{"formula": "silicon", "case": "Ni_Si defect, charge +1, spin 1/2, about C3v symmetry, nucleus: Ni with 4 Si at 2.28 to 2.29 Å, part of the defect and with the most spin", "xc": "HSE06", "remark": "transition-metal guests' couplings missed their lab check; sensitive to the k-mesh; much of the isotropic part may be the PAW potential's error; rough, as it's sensitive to the k-mesh; the orbital term is left out, and may be large", "isotropic component of the nickel-61 hyperfine tensor [MHz]": 9.22}
{"formula": "cubic titanium carbide", "sg": "Fm3̄m", "case": "brittle cleavage parallel to the (100) crystallographic plane", "xc": "r²SCAN", "remark": "this method missed its lab check; leaves out plastic flow and lattice trapping", "critical mode-I stress intensity factor from the Griffith criterion [MPa m^0.5]": 1.32}
{"formula": "otherwise H-terminated Si(001)-(2×1)", "case": "reaction NH3(g) → NH2* + H* (dissociative adsorption; NH2 goes to the Si atom and H to the Ge atom) at the two atoms of one dimer (bare Si and bare Ge), surface supercell of 2.36 nm²", "xc": "r²SCAN+rVV10", "N-Si bond length of the newly formed bond in the product [Å]": 1.72, "H-Ge bond length of the newly formed bond in the product [Å]": 1.54}
{"formula": "wurtzite GaN with Li on 4.17% of the cation sites and Si on 8.33% of the cation sites", "case": "stress-free, one quasi-random Ga42Si4Li2N48 cell, single domain", "xc": "HSE06", "remark": "not checked against measurements", "piezoelectric modulus e33 [C m⁻²]": 0.79, "piezoelectric modulus e31 [C m⁻²]": -0.40, "piezoelectric modulus e15 [C m⁻²]": -0.28, "e31,f piezoelectric coefficient of a substrate-clamped film [C m⁻²]": -0.59}
{"formula": "gas-phase dissociative electron attachment e⁻ + WCp(CO)2 → W(CO)2 + Cp⁻", "xc": "B2GP-PLYP-D3(BJ)//ωB97X-D3(BJ)", "remark": "not checked against measurements; a ground state's spin is unsure", "thermochemical threshold at 0 K [eV]": 3.11}
{"formula": "amorphous Al2O3 on amorphous InGaZn4O7", "case": "O atom (bonded to 1 Si at 1.68 Å, 1 Ga at 1.90 Å and 1 Zn at 2.07 Å; bonded to the added Si; 3.7 Å into the amorphous InGaZn4O7 from the interface) at Si on Zn's site with added H (charge +3; 2.3 Å into the amorphous InGaZn4O7 from the interface) in a stack", "xc": "HSE06 ΔSCF", "remark": "atoms' shifts narrowly missed their lab check; one small model of the interface; includes a wider rearrangement of the stack", "O 1s binding energy shift relative to the average inside the defect-free amorphous InGaZn₄O₇ [eV]": 2.17}
{"formula": "gas-phase reaction AlH(CH3)2 → Al(CH2)(CH3) + H2", "xc": "r²SCAN+rVV10//PBE0-D3(BJ)", "remark": "not checked against measurements", "heat of reaction, ΔH, at 298 K [kJ mol⁻¹]": 270.8}
{"formula": "dissociative attachment (e + RhI → Rh + I⁻, gas phase)", "xc": "PBE0-D3(BJ)//ωB97X-D3(BJ)", "remark": "not checked against measurements; a ground state's spin is unsure; an atom's spin-orbit lowering may be too small", "thermochemical threshold at 0 K [eV]": -0.30}
{"formula": "bare RuAl(110)", "case": "surface Al atom (bonded to 6 Ru and 4 Al, and to W of the adsorbate; 0.1 Å below the adsorbate-free surface's top heavy atom) beside reacted W(CO)6 (split into C4O4W (on Al and Ru) and 2 × CO (on Ru)), coverage 1.00 per nm²", "xc": "r²SCAN+rVV10", "remark": "other products may be lower", "d_min(Al–Ru) [Å]": 2.52, "max. Al-Ru bond distance [Å]": 2.63, "min. Al-Al bond distance [Å]": 2.92, "longest Al-Al bond distance [Å]": 3.00, "surface–adsorbate Al–W bond length [Å]": 2.75}
{"formula": "amorphous InGaZnO₄ with a low mass density of 4.75 g cm⁻³", "case": "O atom (of a hydroxyl; neighbours Ga at 1.97 Å (which has 4 O), In at 2.24 Å (5 O), Zn at 2.31 Å (5 O); H at 0.966 Å; 0.97 Å from the defect) at interstitial H (charge +1; as a hydroxyl; nearest metals Ga at 2.4 Å, In at 2.6 Å, Zn at 2.8 Å, Ga at 3.2 Å and Zn at 3.3 Å)", "xc": "r²SCAN with half a core hole", "remark": "such values missed their lab check; a learned potential made the glass", "change in oxygen K-edge X-ray absorption onset energy from that of the same atom without the defect [eV]": 2.11, "O K-edge NEXAFS centroid shift referenced to the same atom without the defect [eV]": 1.05}
{"formula": "clean Mo(110) vs. hydroxylated m-ZrO₂(1̄11) with 4.5 bridging OH/nm²", "case": "initial uptake of MoO2Cl2 with no inhibitor, gas-phase precursor at a pressure of 10 Pa", "xc": "transition-state theory on r²SCAN+rVV10 (no better than guessing on published processes)", "remark": "this method missed its lab check on sticking probabilities; first steps on ideal surfaces, not a film's selectivity; this approach missed its lab check on selectivity; uptake on Mo(110) may be too high; uptake on ZrO2 may be too high", "log10 of the ratio of the uptake rate on Mo(110) to that on ZrO₂ at 250 °C": 0.0, "log10 of the ratio of the uptake rate on Mo(110) to that on ZrO₂ at 400 °C": 0.0, "log10 of the ratio of the uptake rate on Mo(110) to that on ZrO₂ at 550 °C": 0.0}
{"formula": "polar orthorhombic HfO₂ (space group Pca2_1) with compensating V_O on 3.12% of O sites and Sr on 6.25% of cation sites, the dopants filling adjacent cation planes normal to the b axis in turn", "case": "variable-cell relaxation to zero stress, Hf₃₀Sr₂O₆₂ supercell", "xc": "r²SCAN+rVV10", "average QTAIM atomic charge of Sr [e]": 1.59, "average QTAIM atomic charge of Hf [e]": 2.72, "average QTAIM atomic charge of O [e]": -1.37}
{"formula": "unsupported (112) nanosheet comprising 8 cationic layers of t-Hf₀.₅Zr₀.₅O₂ (P42/nmc)", "case": "indexed with a = 3.6 Å, b = 3.6 Å, c = 5.2 Å, alternating Hf/Zr layers, coverage of 1 H₂O per 37 Å² surface cell on each side", "xc": "r²SCAN+rVV10", "remark": "not checked against measurements; it may have no barrier to the lower form; only metastable", "surface stress component parallel to the 5.06 Å lattice vector (positive = tensile) [N/m]": -1.84, "diagonal component of the surface stress tensor perpendicular to the 5.06 Å lattice vector (tension taken as positive) [N/m]": 2.69, "shear surface stress abs(f_12) (axis 1 along the 5.06 Å lattice vector) [N/m]": 0.48}
{"formula": "4H-silicon carbide", "case": "Au_Si defect, 4H crystal, h site of the Si sublattice, uncharged defects, spin 2S = 3, n_def = 1×10²⁰ cm⁻³, mean over all directions", "xc": "PBEsol (partly with r²SCAN force constants) + T-matrix and Boltzmann transport", "remark": "the same calculation in r2SCAN missed its lab check; leaves out scattering by the defect's spin or reorientation; from a small supercell, whose images affect the defect strongly", "κ_L (300 K, defect mass perturbation only) [W/m-K]": 130, "lattice thermal conductivity at 300 K with defect scattering from force-constant changes only [W/m-K]": 254}
{"formula": "zinc blende Al0.83Sc0.17N with Gd on 12.5% of the cation sites", "case": "stress-free, one quasi-random Al34Sc8Gd6N48 cell", "xc": "PBEsol", "remark": "not checked against measurements", "unit-cell dimension a [Å]": 4.566}
{"formula": "clean TiN(100)", "case": "reaction Hacac → acac* + H* (by O-H scission, with the H going to the surface's N; Hacac = acetylacetone (enol)), supercell area of 1.16 nm²", "xc": "r²SCAN+rVV10", "remark": "a structure isn't fully relaxed", "q_Bader of the reacting Ti atom at the transition state [e]": 1.98, "q_Bader of the reacting N atom at the transition state [e]": -1.75, "q_Bader of the reacting H atom at the transition state [e]": 0.56}
{"formula": "aqueous conversion of [MoO2(C2HO4)2(H2O)2] (distorted octahedral, singlet, ligand bound by 2 carboxyl O, protonated at carboxyl O ×2) to [MoO2(C2HO4)2] (octahedral, singlet, ligand bound by 4 carboxyl O, protonated at carboxyl O ×2)", "case": "balanced by liquid water; ligand, in any protonation state: oxalate", "xc": "ωB97M-V/SMD//B3LYP-D4 with no outer waters", "remark": "not checked against measurements", "standard-state Gibbs free energy change (25 °C) [kJ mol⁻¹]": -26.4}
{"formula": "Al(CH3)F adsorbed on Al/Rh-terminated RhAl(110)", "xc": "rev-vdW-DF2", "net atoms-in-molecules (AIM) charge of the adsorbate [e]": 0.37, "ΔWF on adsorption, 1.01 nm² per adsorbate [eV]": -0.06, "largest harmonic frequency of the adsorbed species [cm⁻¹]": 3014}
{"formula": "hydroxylated m-ZrO₂(1̄11) with 4.5 × 10¹⁴ bridging OH/cm²", "case": "reaction O-H* + Zr(NMe2)4 → O-Zr(NMe2)3* + HNMe2 (Zr(NMe2)4 = tetrakis(dimethylamido)zirconium) at a full inhibitor layer of bis(dimethylamino)dimethylsilane (bound by SiMe2(NMe2)2 + H* → SiC4H12N* + C2H7N; 2.3 per nm²), less one molecule per cell,, 10 Pa gas pressure, 1.33 nm² cell", "xc": "transition-state theory on HSE06-D3(BJ)//r²SCAN+rVV10", "remark": "not checked against measurements; with estimated vibrations", "Arrhenius E_a of the reaction from the adsorbed state at 250 °C [eV]": 0.45, "log10 k_fwd (k_fwd in s⁻¹, adsorbed reactant) at 250 °C": 8.8, "log10(k_rev/s⁻¹) at 250 °C": 7.9, "base-10 logarithm of the reactive sticking coefficient, 250 °C": 0.0}
{"formula": "F-43m GaAs containing 8.1×10²⁰ cm⁻³ of C_As defects (3.7% of As sites)", "case": "periodically repeated neutral dopants, lattice constants fixed at the undoped r2SCAN values, no SOC", "xc": "LAK on r²SCAN geometries", "remark": "not checked against measurements", "L-valley offset from the conduction band edge in the undoped material [eV]": 0.272, "change from undoped to doped in the band-edge-referenced energy of the L conduction valley [eV]": 0.221}
{"formula": "O vacancy in a stack of monoclinic HfO₂(010) sandwiched between W(110) electrodes", "case": "distance to the outermost electrode plane 6.3 Å, interface 1, in HfO₂ (monoclinic), coordination 3 Hf, sheet density 9.4×10¹³ cm⁻²", "xc": "r²SCAN", "remark": "one site in one model; not checked against measurements", "defect formation energy at the electrode Fermi level, referenced to O₂ molecules [eV]": 6.77, "O scavenging energy with the electrode interior taking up this site's O interstitially (negative = energy gain) [eV]": 7.06, "ΔE for O transfer from this site to the nearest interface (negative = exothermic) [eV]": 1.70}
{"formula": "beta-silicon nitride", "case": "Se_N defect, global-minimum configuration found for each charge state", "xc": "r²SCAN", "remark": "not checked against measurements", "Ω_rel for q = -3 with E_F at the valence-band maximum [Å^3]": 4.7, "relaxation volume (charge state -3, electron reservoir at the CBM) [Å^3]": -2.2, "strain derivative of the defect formation energy, dE_f/dε, for biaxial tension in the (001) plane, q = -3, E_F at the VBM [meV/%]": 110, "strain derivative of the defect formation energy for uniaxial stress along [100] (tensile strain positive), charge state -3, E_F at the VBM, minimum over defect orientations [meV/%]": -12, "max ∂E_form/∂ε for [100] uniaxial stress, tension positive, maximum taken over orientations, charge state q = -3, ε_F = VBM [meV/%]": 73}
{"formula": "bond scission of adsorbed CCHCHCHCO that gives CCHCHCHC* and O* on rhodium (111)", "xc": "optB88-vdW//rev-vdW-DF2", "remark": "not checked against measurements", "surface reaction energy ΔE, each adsorbate in its own cell [eV]": -0.32}
{"formula": "amorphous InGaZnO_x (In/Ga/Zn molar ratio 5/1/3)", "case": "In atom (bonded to 6 O; to 5 O without the defect; 3.86 Å from the defect) at an O vacancy holding one H (charge +1; as H on metal; the missing O was bonded to 1 Ga and 2 Zn; nearest metals Ga at 1.9 Å, Zn at 2.0 Å, Zn at 2.3 Å, In at 3.0 Å and Ga at 3.4 Å)", "xc": "r²SCAN", "remark": "not checked against measurements; a learned potential made the glass; without the cell's charged background, about 0.2 eV higher per unit of positive charge; with the core hole its sign may differ", "initial-state In 1s binding energy relative to the average for indium in the defect-free film [eV]": -0.30, "initial-state In 1s core-level binding energy shift relative to the same atom in the defect-free structure [eV]": 0.08}
{"formula": "clean W(110) surface", "case": "reaction Ru(tmm)(CO)3 → Ru(tmm)(CO)2* + CO* (Ru(tmm)(CO)3 = tricarbonyl(trimethylenemethane)ruthenium), supercell area of 1.13 nm²", "xc": "r²SCAN+rVV10", "remark": "this method missed its lab check on barriers; the adsorbed molecule has a nearly broken bond", "reaction barrier from the adsorbed state [eV]": 0.40}
{"formula": "amorphous InGaZnO_x (In/Ga/Zn molar ratio 4/2/3)", "case": "In atom (neighbours O at 2.14, 2.16, 2.16, 2.27 and 2.34 Å; H at 1.99 Å; nearest metal Ga at 3.12 Å; 1.99 Å from the defect) at an O vacancy holding one H (charge +1; as H on metal; the missing O was bonded to 3 In; nearest metals In at 2.1 Å, In at 2.2 Å, In at 2.4 Å, In at 3.1 Å and In at 3.2 Å)", "xc": "HSE06 ΔSCF on r²SCAN geometries", "remark": "not checked against measurements; a learned potential made the glass; without the cell's charged background, about 0.2 eV higher per unit of positive charge", "indium 3d core-level binding energy minus its mean value in the film without defects [eV]": 0.27}
{"formula": "monoclinic HfO2", "sg": "P21/c", "case": "Ru on Hf's site, charge +1, spin 3/2, about C1 symmetry, nucleus: O with 1 Ru at 1.92 Å and 2 Hf at 2.21 to 2.23 Å, 1.92 Å from the atom with the most spin", "xc": "DD-PBE0 on HSE06 geometries", "isotropic hyperfine interaction with the oxygen-17 nucleus [MHz]": -4.82, "¹⁷O dipolar hyperfine coupling T (A∥ = a_iso + 2T) [MHz]": -6.74, "quadrupolar coupling constant χ of oxygen-17 [MHz]": -5.15, "atomic spin population (Voronoi partitioning) [electrons]": 0.204}
{"formula": "all-amorphous HfO₂-on-Al₂O₃ stack", "case": "O atom (bonded to 2 Hf at 1.93 to 1.94 Å with an angle of 154°; 5.7 Å from the defect's centre; 4.7 Å into the amorphous HfO2 from the interface) at an O vacancy (charge -1; spin moment 1 μB; 1.7 Å into the amorphous HfO2 from the interface) in a stack", "xc": "r²SCAN ΔSCF on HSE06 geometries", "remark": "atoms' shifts narrowly missed their lab check; one small model of the interface; the mean of any spin-split line; includes a wider rearrangement of the stack", "O 1s binding energy shift relative to the average inside the defect-free amorphous HfO₂ [eV]": -0.37}
{"formula": "CH₃C(C)C(CH₂)CH₃/Ru(101̄5)", "xc": "rev-vdW-DF2", "minimum adsorbate–surface C–Ru distance [Å]": 1.99, "largest C-C bond length inside the adsorbate [Å]": 1.52, "C–H bond length in the adsorbate [Å]": 1.14}
{"formula": "cubic gallium arsenide", "sg": "F4̄3m", "case": "Sc substituting for Ga at an extrinsic stacking fault (ESF) on (111), defect charge 0, its bulk site taken as zero", "xc": "r²SCAN (VASP)", "remark": "not checked against measurements", "E_site (cubic stacking, 1.2 Å from the fault midplane toward the anion face) [eV]": -0.071, "relative energy of the site with local hexagonal stacking 2.0 Å from the fault midplane on the cation-face side [eV]": -0.058, "site energy at 4.5 Å from the fault center toward the anion face (hexagonal stacking) [eV]": -0.062, "site energy ΔE in a cubic stacking environment, 5.3 Å from the centre of the planar defect towards the cation-terminated face [eV]": -0.066, "site energy ΔE in a cubic stacking environment, 8.6 Å from the centre of the planar defect towards the cation-terminated face [eV]": -0.001}
{"formula": "amorphous MoO3 with 4.1 OH per nm² (a model of molybdenum's native oxide)", "case": "reaction O-H* + MoO2Cl2 → O-MoOCl2(OH)*, 1.46 nm² cell", "xc": "HSE06-D3(BJ)//r²SCAN+rVV10", "remark": "r2SCAN+rVV10 missed its lab check on barriers; an approximate top, which may be no true saddle; one patch of a glass that a learned potential made", "reaction barrier from the adsorbed state [eV]": 0.69, "ΔE_TS (vs. separated reactants) [eV]": -0.13}
{"formula": "gas-phase dissociative electron attachment e⁻ + WOCl4(PMe3) → WCl4(PMe3)⁻ + O", "xc": "B2GP-PLYP-D3(BJ)//ωB97X-D3(BJ)", "remark": "not checked against measurements", "thermochemical threshold at 0 K [eV]": 3.91}